Simulation summary

GGA-PBE gives a sheet of VReSe2S2 (+0.5% uniaxial strain in its plane, at right angles to a shortest lattice vector) (remark: doubtful) an ionization potential of 5.34 eV.

GGA-PBE gives a nanosheet of InSe (indium selenide) (εyy = +1.6%, other strain components zero, y in-plane and ⊥ shortest lattice vector) an ionization potential of 5.90 eV.

GGA-PBEsol predicts that a sheet of Bi2SeTe2 (remark: doubtful) has an ionization potential of 5.85 eV.

PBE0@PBE predicts that a nanosheet of As2S3 has an ionization potential of 6.39 eV.

PBE+U gives a nanosheet of WCrO6 (tungsten chromium oxide) (remark: doubtful) an ionization potential of 8.97 eV.

GGA-PBEsol gives a nanosheet of ZrPtS4 (zirconium platinum sulfide) (-1% in-plane uniaxial strain perpendicular to the shortest lattice vector) an ionization potential of 5.85 eV.

r2SCAN meta-GGA predicts that a sheet of HfSSe (+1.6% biaxial strain in its plane) has an ionization potential of 6.29 eV.

MS2 predicts that a nanosheet of MoS2 (molybdenum sulfide) (fixed MoSe2 cell) has an ionization potential of 5.92 eV.

RPBE+D3+SOC predicts that a nanosheet of SnSSe (remark: doubtful) has an ionization potential of 6.07 eV.

GGA-PBE predicts that a sheet of GeNBr (on the lattice of SnNBr) has an ionization potential of 6.95 eV.

PBE0@PBE predicts that a nanosheet of Bi2As2SeTe2S3 (fixed Bi2Sb2SeTe2S3 cell) (remark: doubtful) has an ionization potential of 6.42 eV.

HSE06 hybrid DFT predicts that a nanosheet of W2SSe3 (remark: doubtful) has an ionization potential of 5.81 eV.

GGA-PBEsol gives a sheet of Sc2BiSbSe4Te2 (remark: doubtful) an ionization potential of 4.58 eV.

GGA-PBE gives a sheet of BN (+2.4% uniaxial strain along a shortest lattice vector, other dimensions held) an ionization potential of 5.87 eV.

GGA-PBEsol predicts that a sheet of MgAl2Se4 has an ionization potential of 4.92 eV.

PBE0@PBE predicts that a nanosheet of PbI2 (lead iodide) has an ionization potential of 7.29 eV.